BH (space group Fmmm) by isotropic Eliashberg theory in r2SCAN -> superconducting temperature by isotropic Eliashberg theory in r2SCAN 0.0 K
LuAu2 (space group I4/mmm) by isotropic Eliashberg theory in r2SCAN -> superconducting temperature by isotropic Eliashberg theory in r2SCAN 0.0 K